Simulation summary

[DFT (PBEsol)] Hf₂ZrCN₂ (space group P3̄m1), (101̄0) surface plane, 5.6 Å thick film: electron work function = 3.84 eV
[r2SCAN meta-GGA] MoSeTe (space group P6̄m2), neutral missing Te atom, 24-atom cell, chemical potentials of the pure elements (remark: doubtful: it includes the strain energy of another functional's geometry): formation enthalpy = 2.13 eV
[DFT (PBEsol)] RhCuAl2 (space group P4/mmm), (110) surface, 4.2 Å film: average nearest-neighbor distance = 2.551 Å, slab thickness between the outermost nuclei = 2.119 Å, minimum atomic pair distance r_min = 2.539 Å
[r2SCAN meta-GGA] Mg2CdZnS4 (space group R3m), neutral Mg vacancy (site 2 of 2), 32-atom cell: net magnetic moment of the simulation cell (spin only) = 1.997 μ_B, maximum local spin moment = 0.286 μ_B
[DFT (PBE)] B2 CoAl (space group Pm-3m), neutral Al vacancy, 32-atom cell, Co-rich: formation enthalpy = 1.92 eV
[DFT (PBE)] ScNiSi (space group Pnma), Hf replacing Sc, 12.5% Hf doping: length of lattice vector a = 6.429 Å, unit-cell parameter b = 4.008 Å, lattice parameter c = 6.960 Å, average of the 16 shortest interatomic distances from the doping site = 2.985 Å, change in cell volume per atom = -0.233 %
[rev-vdW-DF2] ordered In₀.₅Al₀.₅Bi (space group R3̄m), (112̄0) surface plane, 8.5 Å thick film: electronic DOS in a window of about ±0.2 eV centered on the Fermi energy = 0.562 states/eV per atom
[r2SCAN meta-GGA] BiSeI (bismuth selenide iodide) (space group Pnma), (010) surface plane, 6.3 Å thick film: E_surf = 0.37 J/m^2
[DFT (PBEsol)] Mo3GeSi5 (space group Fmm2), Sb substituting for Si (next to 3 Ge, 5 Mo and 2 Si), 1 in 15: electronic DOS in a window of about ±0.4 eV centered on the Fermi energy = 0.184 states/eV per atom
[DFT (PBEsol)] MgCu2-type BaRh₂: electronic DOS in a window of about ±0.4 eV centered on the Fermi energy = 1.471 states/eV per atom
[PW91] alpha-vanadia (space group Pmmn), (010) surface plane, 11.6 Å thick film (remark: doubtful: it includes the strain energy of another functional's geometry): E_surf = 0.58 J/m^2
[LAK] C40 CrSi2 (space group P6222), (0001) surface, 8.4 Å film (remark: doubtful): electron work function = 4.14 eV [observed: CrSi2 (P6222): work function 3.78 eV]